First-principles data

1. Ni2O14Re2SnTe in P3, no. 143: r²SCAN+U+rVV10 volumetric mass density 6.00 g/cm3, energy above the convex hull of competing phases 53 meV/atom
2. barium hafnium vanadium oxide BaHf3V8O24 in P-1, no. 2: HSE06 volumetric mass density 4.72 g/cm3, energy above the convex hull of competing phases 51 meV/atom
3. intermetallic Ta3Co3GaSn2 in Imm2, no. 44: r2SCAN volumetric mass density 11.31 g/cm3, energy above the convex hull of competing phases 100 meV/atom, E_coh 5.46 eV per atom, DOS at the Fermi level 0.76 per eV per atom
4. intermetallic LiMgZrAl in F-43m, no. 216: r2SCAN volumetric mass density 3.27 g/cm3, energy above the convex hull of competing phases 256 meV/atom, E_coh 3.18 eV per atom, DOS at the Fermi level 0.30 per eV per atom